Calculated properties

According to DFT (PBEsol), the band of the Si-H stretch of SiH2 bonded to C and Ge (2 modes per cell) at the reacting site after the step SiH3CH3(g) → SiH2CH3* + H* (at two bonded surface atoms (bare Ge and bare Ge)) on otherwise H-covered Si(110) (1.3 nm² cell) (remark: the product may have lower forms) has a mean length of the stretching bonds of 1.501 Å. According to ωB97X-D3(BJ), the gas-phase protolysis Mo((CH3)3CN)2(N(CH3)2)2 + H2O2 → Mo((CH3)3CN)2(N(CH3)2)(OOH) + HN(CH3)2 has a Mo-O distance (new bond in the first product) of 1.96 Å, a Mo-O Mayer bond order (new bond in the first product) of 0.97, a Hirshfeld charge on the Mo in the first product of 0.76 e, a H-N distance (new bond in the second product) of 1.01 Å and a H-N Mayer bond order (new bond in the second product) of 0.98. According to transition-state theory on rev-vdW-DF2//r2SCAN+rVV10, the reaction O-H* + WF6 → O-WF5* + HF (first ligand exchange) on α-cristobalite SiO2(101) with 2.4 OSiMe3 and 2.4 OH per nm² (1.63 nm² cell) (remark: r2SCAN+rVV10 missed its lab check on barriers) has a log10 of the rate constant of crossing the barrier in s⁻¹ (from the adsorbed state, 300 °C) of 3.1 and a log10 of the rate constant of crossing the barrier in s⁻¹ (from the adsorbed state, 400 °C) of 4.3. According to PW6B95-D3(BJ)//ωB97X-D3(BJ), the gas-phase ligand exchange MoH(O)2Br + AlH3 → MoH2(O)2 + AlH2Br (remark: not checked against measurements) has a transition-state enthalpy at 298 K (relative to the separated reactants, singlet path, step 1 of 2) of -99.0 kJ/mol. According to PBEsol on HSE06 geometries, C on N's site next to Ti on Al's site in wurtzite AlN in P63mc (charge +1, spin 1/2, about C3v symmetry, nucleus: Ti with 3 N at 1.92 Å and 1 C at 1.97 Å, part of the defect, 1.97 Å from the atom with the most spin) (remark: transition-metal guests' couplings missed their lab check; the orbital term is left out, and may be large) has an axial ⁴⁷Ti hyperfine coupling b (A∥ = a + 2b) of -7.25 MHz. According to r2SCAN on r2SCAN+rVV10 geometries, the reaction Si-C + H2S → Si-SH + H-C of one molecule with one Si-C bond in hydrogenated amorphous silicon carbide (SiC:H) with 42% H (modelled as Si40C44H60) (at one 1.9 Å bond picked for a low transition state, with the attacked Si bonded to 4 C, and the leaving C to 4 Si at angles of 84°, 104° and 136° to the bond) (remark: barely checked against measurements; the glass is a bond-switching model; probably about 0.2 eV too low, to judge by coupled cluster on molecules) has a transition-state energy (relative to the free gas and the empty glass) of 1.76 eV and an activation barrier (from the molecule's lowest state beside the bond) of 1.34 eV. According to r2SCAN+rVV10, the band of the C-N stretch of NH bonded to C and two Mo (mixed with the bend of CH bonded to two C and two Mo; one mode per cell) at the reacting site after the step aniline → NHPh* + H* (aniline dissociates at a bond to H) on Mo(110) with no preadsorbed species (cell area 1.1 nm²) (remark: the product may have lower forms) has a mean length of the stretching bonds of 1.405 Å, a Cartesian force constant between the bond's two atoms (along the bond) of 23.5 eV/Å² and a share of the named motion in the band of 54 %. At the TASK on r2SCAN geometries level, AlAs:Se (F-43m, N_Se = 3.4×10²⁰ cm⁻³, 1.56% of As sites) (without spin-orbit coupling, periodic arrangement of neutral dopant atoms, undoped bulk r2SCAN cell dimensions) (remark: not checked against measurements) shows a Fermi level above the conduction band edge (undoped host with as many electrons in jellium) of 0.233 eV. According to optB88-vdW//rev-vdW-DF2, the elementary step CH₂CC(O)O* + O* → CHCC(O)O* + OH* on Ir(100) (remark: the same calculation in rev-vdW-DF2 missed its lab check) has an activation barrier from the separately adsorbed reactants of 1.14 eV. At the HSE06 hybrid DFT level, the N-decorated V_O near the interface between amorphous Al₂O₃ and the (2̄01) face of β-Ga₂O₃ (distance from interface 1 into the amorphous Al₂O₃: 1.1 Å) (remark: one site in one model; this method missed its lab check) shows an isotropic N-14 hyperfine coupling of the atom with the most spin (charge state +2) of 31.0 MHz. According to r2SCAN on r2SCAN+rVV10 geometries, one N2 molecule in amorphous TiSi2O6 (remark: not checked against measurements; a learned potential made the glass) has a barrier to permeation (highest point of the easiest path through the glass, relative to the free gas, median over 5 cells) of 1.33 eV and a barrier to diffusion (highest point of the easiest path through the glass, relative to the lowest site, median over 5 cells) of 1.39 eV. At the HSE06 hybrid DFT level, Pt replacing Ti in tetragonal strontium titanate in I4/mcm, #140 (charge -1, spin 1/2, about C1 symmetry, nucleus: O with 1 Ti at 1.88 Å, 1 Pt at 2.01 Å and 3 Sr at 2.63 to 2.90 Å, 2.01 Å from the atom with the most spin, mean of 2 alike) (remark: some of the distortion may be the host's own) shows an isotropic ¹⁷O hyperfine coupling a of -14.2 MHz, an axial ¹⁷O hyperfine coupling b (A∥ = a + 2b) of -2.10 MHz, a quadrupole coupling eQVzz/h of ¹⁷O of -5.41 MHz, a field-gradient asymmetry η of 0.02, a net spin on the atom (in its Voronoi cell) of 0.011 electrons and a net s spin on the atom (in its PAW sphere) of 0.002 electrons. At the LAK on r2SCAN geometries level, an O atom (bonded to 3 In and 1 Ga at 2.01 to 2.23 Å) in non-crystalline In–Ga–Zn oxide with [In]:[Ga]:[Zn] = 2:1:2 (non-defective cell, melt-quench realization 6) (remark: such values missed their lab check; a learned potential made the glass) shows a quadrupole coupling C_Q of ¹⁷O of 1.78 MHz. According to LC-ωPBE-D3(BJ)/SMD//B3LYP-D4 with no outer waters and a literature proton hydration energy, the dissociation of [Pt(C₅H₇O₂)(H₂O)₂]⁺ into [Pt(C₅H₇O₂)(OH)(H₂O)] and H⁺ in aqueous solution (ligand, in any protonation state: acetylacetonate) (remark: the same calculation in ωB97M-V/SMD missed its lab check; the method's mean absolute error on like measurements is 4.1 log units; a structure keeps a stray imaginary mode) has a pKa at 25 °C of 5.3. According to LC-ωPBE-D3(BJ)/SMD//B3LYP-D4 with no outer waters, the aqueous conversion of [Mg(C6H6O7)(H2O)3] (octahedral, singlet, ligand bound by 1 alcohol OH and 2 carboxyl O, protonated at carboxyl O and coordinated alcohol O) to [Mg(C6H6O7)(H2O)4] (octahedral, singlet, ligand bound by 1 alcohol OH and 1 carboxyl O, protonated at carboxyl O and coordinated alcohol O) (balanced by liquid water; ligand, in any protonation state: citrate) (remark: not checked against measurements) has a standard Gibbs energy change at 25 °C of 33.0 kJ/mol. According to DD-PBE0 on HSE06 geometries, Sn replacing Hf next to Ti replacing Hf in monoclinic hafnium oxide in P2₁/c, #14 (charge -1, spin 1/2, about C1 symmetry, nucleus: Hf with 7 O at 2.05 to 2.25 Å, 3.38 Å from the atom with the most spin) has a net spin on the atom (in its Voronoi cell) of 0.003 electrons. According to LAK on r2SCAN geometries, Hf-substituted α-Ga₂O₃ (R-3c) ([Hf] = 2.6×10²¹ cm⁻³, 6.25% of Ga sites) (without spin-orbit coupling, periodic arrangement of neutral dopant atoms, undoped bulk r2SCAN cell dimensions) (remark: the same calculation in HSE06 missed its lab check) has a computed change in the band gap (undoped host with as many electrons in jellium) of -0.030 eV, an optical effective mass (undoped host with as many electrons in jellium) of 0.532 m_e and a unscreened plasma energy (undoped host with as many electrons in jellium) of 2.59 eV. According to PW6B95-D3(BJ)//ωB97X-D3(BJ), the product complex of the gas-phase ligand exchange PtCl2(CO)2 + Ga(CH3)3 → Pt(CH3)Cl(CO)2 + Ga(CH3)2Cl (singlet) (remark: not checked against measurements) has an enthalpy at 298 K relative to the separated reactants of -143.2 kJ/mol. At the r2SCAN meta-GGA level, gold (Au) in Fm3̄m, #225 ([100] tensile deformation with full transverse and shear relaxation) (remark: past the first instability in r2SCAN) shows a lowest phonon frequency (over a small supercell's wavevectors without the translations, negative if imaginary, at 7.5% tensile strain) of 0.91 THz. At the RPBE + harmonic transition-state theory on rescaled rev-vdW-DF2 geometries and vibrations level, O out-diffusion at Sc-terminated ScSi(010) (axes c < a < b, the most weakly bound atom of an adsorbed layer of 5.2 O atoms/nm² (3 per cell), with the others left on the surface, from its most stable site up to 2.15 Å deep to that on the surface) (remark: not checked against measurements) shows a log10 of the rate constant in s⁻¹ (200 °C) of 6.7, a log10 of the rate constant in s⁻¹ (300 °C) of 7.9 and a log10 of the rate constant in s⁻¹ (400 °C) of 8.7. According to PBE0-D3(BJ), the gas-phase reaction Ge(C5Me5)2 → Ge(C5Me5) + C5Me5 (remark: not checked against measurements) has a reaction entropy at 298 K and 1 bar of 183 J/(mol K). At the HSE06 hybrid DFT level, Co replacing La in hexagonal lanthanum oxide in P3̄m1, #164 (charge +2, spin 3, about Cs symmetry, nucleus: La with 7 O at 2.32 to 2.77 Å, 3.39 Å from the atom with the most spin) (remark: hardly checked against measurements for such a metal; a lower, rearranged state exists; the isotropic part lacks core polarization) shows a principal ¹³⁹La hyperfine value (smallest in size) of 4.34 MHz, a principal ¹³⁹La hyperfine value (middle in size) of 4.67 MHz and a principal ¹³⁹La hyperfine value (largest in size) of 9.03 MHz. According to ωB97M-V/SMD//B3LYP-D4, hydrolytic cleavage of the Si-C linkage of SiF₃-CH₂NH₂ by H₃O⁺(aq) (cluster model, low-k film as deposited or plasma-treated) (explicit solvation by 3 further H2O, 1 mol dm⁻³ etchant, associative mechanism as an alternative to the lowest route found) (remark: this method missed its lab check) has a Gibbs energy barrier at 25 °C (largest rise from the reactants or any minimum reached first) of 130.7 kJ/mol. At the r2SCAN+rVV10 level, a surface C atom (bonded to 3 Si, and to Hf of the adsorbate; level with the adsorbate-free surface's top heavy atom) beside intact adsorbed HfCl4 on clean (112̄0) surface of the 4H polytype of SiC (surface concentration Γ = 0.93 nm⁻²) shows a shortest bond length C-Si of 1.84 Å, a longest bond length C-Si of 1.92 Å and a bond length C-Hf (to the adsorbate) of 2.17 Å. According to LAK on r2SCAN geometries, a Ga atom (bonded to 4 O; 3.90 Å from the defect) at interstitial H (charge -1; as a hydroxyl; nearest metals Zn at 2.4 Å, Zn at 2.6 Å, Zn at 2.7 Å, Zn at 2.7 Å and Zn at 2.7 Å) in a-GaZnO (Ga:Zn = 1:5) (remark: such values missed their lab check; a learned potential made the glass; metals trap two of the electrons, and in HSE06 such forms are almost never as stable as charge +1; includes a lasting rearrangement of the glass) has a quadrupole coupling C_Q of ⁷¹Ga of -11.3 MHz. At the HSE06 hybrid DFT level, a N_3≡As configuration, As substituting for the dangling-bond Si, near the interface of Si₃N₄ on the polar GaN faces (1.0 Å into amorphous Si₃N₄ from interface 2 (N face, (0001̄), of GaN)) (remark: one site in one model; this method missed its lab check) shows an isotropic As-75 hyperfine coupling of the atom with the most spin (charge state -1) of -12.2 MHz. At the TASK on r2SCAN geometries level, ZnTe (F-43m) with Br on 1.56% of the Te sites (2.8×10²⁰ cm⁻³) (periodic array of neutral dopants, at the undoped r2SCAN+rVV10 lattice, no spin-orbit coupling) (remark: not checked against measurements) shows a shift of the valence band edge on doping (aligned at the host's cores) of -0.033 eV, a spectral weight kept by the valence band edge of 97 %, a share of the valence band edge on Br of 0.2 %, a shift of the conduction band edge on doping (aligned at the host's cores) of -0.167 eV, a spectral weight kept by the conduction band edge of 66 % and a share of the conduction band edge on Br of 3.1 %. At the G0W0@ωB97X-D3(BJ)//ωB97X-D3(BJ) level, gaseous CO(OH)2 (name: carbonic acid) shows a binding energy of occupied level 1 (counted from the highest, with levels of like energy grouped) of 11.8 eV, a binding energy of occupied level 2 (counted from the highest, with levels of like energy grouped) of 12.5 eV, a binding energy of occupied level 3 (counted from the highest, with levels of like energy grouped) of 13.5 eV, a binding energy of occupied level 4 (counted from the highest, with levels of like energy grouped) of 15.1 eV, a binding energy of occupied level 5 (counted from the highest, with levels of like energy grouped) of 16.7 eV and a binding energy of occupied level 6 (counted from the highest, with levels of like energy grouped) of 17.2 eV. At the DFT (PBEsol) level, Al₀.₇₅Sc₀.₂₅N, layered hexagonal, buckling suppressed by constraint, cation-site dopants Mg (8.33%) and Si (8.33%) (zero external stress, random alloy modelled by one Al₂₈Sc₁₂Si₄Mg₄N₄₈ SQS) (remark: not checked against measurements) shows a lattice constant a of 3.409 Å and a lattice constant c of 4.240 Å. According to RPBE, oxygen at the coincidence-lattice interface of iridium (111) with the nitrogen-terminated (111) face of TiN (interfacial solute density of one atom per 1.02 nm², 16:13 surface cells in coincidence at 13.9°, TiN side strained by 0.8% and 0.8%) (remark: the same calculation in r2SCAN missed its lab check; an idealized interface, with no sites tried inside the TiN) has a Rice-Wang change in the work of separation per solute atom (negative if embrittling) (solute on the TiN fracture surface) of -0.77 eV. According to LAK on r2SCAN geometries, an In atom (bonded to 6 O at 2.13 to 2.35 Å) (the lower in coupling of 2 such) in non-crystalline In–Ga–Zn oxide with [In]:[Ga]:[Zn] = 4:1:1 (non-defective cell, melt-quench realization 5) (remark: such values missed their lab check, which had only other elements; a learned potential made the glass; the sign means little, as η is near 1) has a quadrupole coupling C_Q of ¹¹⁵In of 191 MHz. At the binary-encounter-Bethe (BEB) theory on G0W0 levels//ωB97X-D3(BJ) level, gaseous ZrCpCl3 (name: trichloro(cyclopentadienyl)zirconium) (remark: not checked against measurements) shows a total electron-impact ionization cross section at 70 eV of 25.9 Å², a total electron-impact ionization cross section at 100 eV of 25.0 Å², a total electron-impact ionization cross section at 200 eV of 19.4 Å², a total electron-impact ionization cross section at 500 eV of 11.2 Å² and a total electron-impact ionization cross section at 1000 eV of 6.77 Å².